DFT results

ordered Si0.0625Ge0.9375 [P3m1] by GGA-PBEsol => formation energy from the elements 0.02 eV per atom